Simulation summary

Calculations on Rb2TlPO4 [I-42m] with HSEsol yield a volume per atom of 19.1 Å3/atom.
With HSE06 hybrid DFT, we obtain for ordered In0.5Ga0.5P0.5Sb0.5 [P3m1] (-2% biaxial strain in the (0001) plane) an electronic density of states near the Fermi level (within about 0.2 eV) of 0.074 states/eV per atom.
Calculations on Mg2PtSn [P4/mmm] with GGA-PBEsol yield a volume per atom of 19.1 Å3/atom.
With r²SCAN+SOC, we obtain for Ca2Au3 [P-3m1] a volume per atom of 24.9 Å3/atom.